First-principles data

With PBEsol on HSE06 geometries, we obtain for a nitrogen–zirconium defect pair (N_i–Zr_Al) in aluminum nitride (charge -1, spin 1/2, about C1 symmetry, nucleus: Al with 5 N at 1.93 to 2.01 Å, 3.76 Å from the atom with the most spin) (remark: this charge is never the stable one; the isotropic part lacks core polarization) an a_iso(²⁷Al) of 15.0 MHz and a ²⁷Al anisotropic hyperfine constant b (A∥ = a + 2b) of 4.51 MHz.